Compound & System & Functional & Remark & Result \\
\hline
oxidation of the Si-Si linkage in SiHF2-SiH3 (a molecular model of silicon) in aqueous media with H2SO5 as the oxidant & stepwise oxidation mechanism, with 3 additional explicit waters, etchant as a preformed complex at 1 M & ωB97M-V/SMD//B3LYP-D4 & this method missed its lab check; in ωB97M-V/SMD it lies below a neighboring minimum, so is no barrier from that side & Gibbs energy of the first transition state relative to the separated reactants (Si-O forms and H transfer, 25 °C) 46.0 kJ/mol \\
oxidation of Ga(OH)2(H2O)-PH2 (cluster representation of GaP) at its Ga–P bond by the aqueous H2O2/H3O⁺ system & stepwise oxidation mechanism, with 3 additional explicit waters, etchant as a preformed complex at 1 M & r2SCAN-D4/SMD//B3LYP-D4 & this method missed its lab check; includes the metal's uptake of water; the metal may hold too few waters & Gibbs energy of the first transition state relative to the separated reactants (3 H transfers, 25 °C) 3.7 kJ/mol; Gibbs energy of the first intermediate relative to the separated reactants (with the bond whole and no new group other than water on the metal, 25 °C) -28.8 kJ/mol; Gibbs energy of the second transition state relative to the separated reactants (Ga-O forms and 2 H transfers, 25 °C) 2.7 kJ/mol; Gibbs energy of the second intermediate relative to the separated reactants (with the bond whole and a new group other than water on the metal, 25 °C) -32.2 kJ/mol; Gibbs energy of the third transition state relative to the separated reactants (P-O forms, Ga-P breaks, O-O breaks and H transfer, 25 °C) 4.2 kJ/mol \\
wet-etch cleavage of the Si–O linkage of the Si cluster SiH(SiH3)2–OH by water in aqueous medium & +3 explicit H2O, pure H2O, associative & r2SCAN-D4/SMD//B3LYP-D4 & this method missed its lab check; in ωB97M-V/SMD it lies below a neighboring minimum, so is no barrier from that side & Gibbs energy of the first transition state relative to the separated reactants (Si-O forms and 2 H transfers, 25 °C) 74.3 kJ/mol; Gibbs energy of the second transition state relative to the separated reactants (H transfer, 25 °C) 75.8 kJ/mol \\
SiO2 etching by aqueous HF2⁻ plus NH4⁺ (cluster Si(OSiH3)(OH)F-OSiH3, Si-O bond broken) & 3 extra explicit H2O, [preassociated etchant] = 1 M, associative mechanism & r2SCAN-D4/SMD//B3LYP-D4 & this method missed its lab check; in ωB97M-V/SMD it lies below a neighboring minimum, so is no barrier from that side & Gibbs energy of the first transition state relative to the separated reactants (Si-F forms, 25 °C) 23.2 kJ/mol \\
HF2⁻-induced cleavage of the Si-C bond of SiF3-CH2F in water (cluster model of an as-deposited or plasma-treated low-k film) & microsolvated by 3 extra waters, 1 mol/L etchant, associative route & DLPNO-CCSD(T)/CBS//B3LYP-D4 plus ωB97M-V/SMD solvation & this method missed its lab check; no saddle was found, so a constrained structure stands in for it & Gibbs energy of the first transition state relative to the separated reactants (Si-F forms and H transfer, 25 °C) 30.9 kJ/mol \\
H3PO4-mediated Sn–O bond scission in the SnO2 model cluster SnF3-OSn(OH)3 in water & microsolvated by 3 extra waters, 1 mol/L etchant, metal binds the entering ligand first & r2SCAN-D4/SMD//B3LYP-D4 & this method missed its lab check; no saddle was found, so a constrained structure stands in for it; includes the metal's uptake of water; the metal may hold too few waters; forms with a further bridge, which can be much lower, were left out & Gibbs energy of the first transition state relative to the separated reactants (Sn-O forms, 25 °C) -132.7 kJ/mol; Gibbs energy of the second transition state relative to the separated reactants (Sn-O breaks, 25 °C) -126.8 kJ/mol \\
oxidation of SiF3-H at its Si-H bond by HCl-containing aqueous H2O2 & stepwise oxidation mechanism, with 3 additional explicit waters, etchant as a preformed complex at 1 M & ωB97M-V/SMD//B3LYP-D4 & this method missed its lab check; in ωB97M-V/SMD it lies below a neighboring minimum, so is no barrier from that side & Gibbs energy of the first transition state relative to the separated reactants (Si-O forms and H transfer, 25 °C) 39.5 kJ/mol \\
aqueous cleavage of the Si-C bond of SiF3-C≡CH (a cluster model of a low-k film, as made or after a plasma) by water & +3 explicit H2O, pure H2O, associative & ωB97M-V/SMD//B3LYP-D4 & this method missed its lab check; no saddle was found, so a constrained structure stands in for it; in ωB97M-V/SMD it lies below a neighboring minimum, so is no barrier from that side & Gibbs energy of the first transition state relative to the separated reactants (Si-O forms, 25 °C) 17.9 kJ/mol \\